Computed values

[GGA-PBE] MnZrO3 (space group R3c, rhombohedral), -1% biaxial strain in the (0001) plane (remark: doubtful): CBM effective mass = 1.88 m0
[GGA-PBE] BaSrZrTiO6 (space group Pmmm, orthorhombic), at 8 GPa: CBM effective mass = 0.60 m0
[GGA-PBE] Na2CoHfO4 (space group C2/m, monoclinic): CBM effective mass = 4.32 m0
[GGA-PBEsol] Mg2SnSiO6 (space group R3, rhombohedral), +1.5% uniaxial strain along [0001]: CBM effective mass = 0.37 m0
[WC] Ga5AlP4As2 (space group P3m1, trigonal), +0.8% uniaxial strain along [11-20] (remark: doubtful: the result may have an error that comes from the set-up or the analysis): CBM effective mass = 0.22 m0
[GGA-PBEsol] scandium orthoaluminate (ScAlO3) (space group R32, rhombohedral), -1% uniaxial strain along [0001]: CBM effective mass = 1.81 m0
[GGA-PBEsol] scandium orthotantalate (ScTaO4) (space group P2_1/c, monoclinic): CBM effective mass = 1.36 m0
[GGA-PBE] rhombohedral diindium trioxide, +3.6% biaxial strain in the (0001) plane, other dimensions held: CBM effective mass = 0.10 m0 [expt.: unstrained In2O3 (cubic, Ia-3): electron mass 0.3 m_e]
[WC] InGaAlP3 (space group Imm2, orthorhombic) (remark: doubtful): CBM effective mass = 0.16 m0
[GGA-PBEsol] LaBi2FeO6 (space group R3, rhombohedral) (remark: doubtful): CBM effective mass = 3.71 m0
[GGA-PBE] Zr5SiN8 (space group R-3m, rhombohedral): CBM effective mass = 0.33 m0
[RPBE] BaCaZr2O6 (space group Imm2): CBM effective mass = 1.02 m0
[vdW-DF-cx] InF, sheet: CBM effective mass = 0.46 m0
[GGA-PBEsol] InGaAl2Sb4 (space group Pmm2), at 1 GPa: CBM effective mass = 0.12 m0
[GGA-PBE] BST 50/50 (BaSrTi2O6) (space group I4mm, tetragonal), +4.5% shear strain between [001] and [100]: CBM effective mass = 0.84 m0
[GGA-PBE] Sc4N3F3 (space group C2), +2% uniaxial strain along [100]: CBM effective mass = 1.86 m0
[GGA-PBEsol] Ba3HfSn2O9 (space group P4/mmm), -1% uniaxial strain along [110]: CBM effective mass = 0.25 m0
[r²SCAN] Pb3In2O5F2 (space group I4/mmm): CBM effective mass = 0.50 m0
[r²SCAN] ordered Mg0.4Cd0.6Te (space group R3m, rhombohedral): CBM effective mass = 0.13 m0
[r2SCAN+rVV10] AlB2N2Sb (space group Cm): CBM effective mass = 0.38 m0
[GGA-PBEsol] 2H-elemental silicon: CBM effective mass = 0.27 m0 [expt.: Si (phase not stated): electron mass 0.19 m_e (smallest effective mass)]
[r2SCAN+D3(BJ)] Ga5AlN6 (space group R3), +0.5% uniaxial strain along [0001]: CBM effective mass = 0.21 m0
[GGA-PBEsol] Cu2ScAlO4 (space group P-3m1): CBM effective mass = 0.60 m0
[GGA-PBEsol] cubic perovskite lanthanum aluminium oxide, +3.38% shear strain between [001] and [110]: CBM effective mass = 0.52 m0